Computed values

Crystal, Case, Functional, Remark, Enthalpy of mixing from the two-dimensional end members Ga2SeS and Ga2TeS of the same structure type [meV atom⁻¹]
Ga4S2SeTe, freestanding sheet, vdW-DF, doubtful: it includes the strain energy of another functional's geometry, -0.017